compound, case, functional, remark, result
an O vacancy with added 2 F near the interface of amorphous HfO2 on amorphous SiO2, 2.7 Å into the amorphous HfO2 from interface 1, HISS, one site in one model; a metastable level in HSE06; involves a charge at which the stack's own anions bond to each other; the same calculation in HSE06 missed its lab check, thermodynamic transition level ε(+2/+1) relative to the valence band maximum of amorphous HfO2 2.93 eV
interstitial O atom in the vicinity of the a-HfO2/a-Al2O3 interface, "depth of 0.9 Å in amorphous Al2O3 from interface 2, 2 O neighbor(s) in charge state +2, 2 Al and 2 Hf neighbor(s) in charge state -2", HSE06 hybrid DFT, one site in one model; the defect moves or rebonds away from this site; not converged with the cell's size; this method missed its lab check, "thermodynamic transition level ε(0/-2) relative to the valence band maximum of amorphous HfO2 1.66 eV; trap depth below the conduction band of amorphous HfO2, 0/-2 transition 3.90 eV; thermodynamic transition level ε(0/-2) relative to the valence band maximum of amorphous Al2O3 1.45 eV; trap depth below the conduction band of amorphous Al2O3, 0/-2 transition 3.99 eV"